HSE12 predicts that ScVO<sub>2</sub>Cl<sub>2</sub> (Pmm2) (remark: doubtful: it includes the strain energy of another functional's geometry) has an energy of mixing ΔE<sub>mix</sub> (reference states: ScOCl and VOCl, both in space group Pmmn) of 17.49 meV/atom.